With rev-vdW-DF2, we obtain for H2O adsorbed on Si-terminated CoSi2(111) a shortest interfacial O–Si bond, adsorbate O to surface Si of 2.11 Å and an oxygen–hydrogen bond length in the adsorbate of 0.98 Å.

Calculations on the asymmetric 43.1° grain boundary (3 -15 5)/(13 -9 3) (Σ37) in CsCl-type NiAl with r2SCAN + Landauer transport (remark: this method missed its lab check on pure metals' clean boundaries) yield an area-normalized resistance of 0.945 fΩ m², an electron reflection coefficient R (mean), (3 -15 5) side incidence of 48.4 %, an electron reflection coefficient R (mean), (13 -9 3) side incidence of 50.0 % and a G/A (Landauer) of 0.5208 ×10¹⁵ S/m².

Calculations on the second intermediate in the aqueous cleavage of the Si-Si bond of SiH2(OH)-SiH2OH (a cluster model of silicon) by water (3 further explicit waters, in pure water, associative path; at this point: with the bond broken and a new group on the center) with ωB97M-V/SMD//B3LYP-D4 yield a charge of the central Si in Knizia's intrinsic atomic orbital scheme of 1.37 e and an IAO charge on the leaving Si of 0.18 e.

Calculations on YCu2Sn2 [No. 129] (r2SCAN structure) with r2SCAN + spin-orbit coupling + Boltzmann transport with a constant mean free path (remark: not checked against measurements) yield a Δρ_⊥/ρ_0 (orbital, averaged over three axes, Bλ = 100 T·nm) of 4.1 %, a Δρ_⊥/ρ_0 (orbital, averaged over three axes, Bλ = 1000 T·nm) of 71 %, a longitudinal orbital MR ratio [ρ(B) − ρ(0)]/ρ(0) at Bℓ = 100 T nm, three-axis mean of 2.4 % and a longitudinal orbital MR ratio [ρ(B) − ρ(0)]/ρ(0) at Bℓ = 1000 T nm, three-axis mean of 31 %.